{"formula": "reaction Ir(Cp)* + H* → Ir* + CpH* on Ir(211)", "xc": "rev-vdW-DF2", "remark": "the saddle is mainly another motion than the bond's breaking", "Ir-C distance in the transition state (breaking bond) [Å]": 2.56, "C-H distance in the transition state (forming bond) [Å]": 1.17, "magnitude of the transition state's imaginary frequency (rigid slab) [cm-1]": 103, "net Bader charge on the adsorbate in the transition state [e]": -0.07, "zero-point correction to the forward barrier [eV]": 0.08}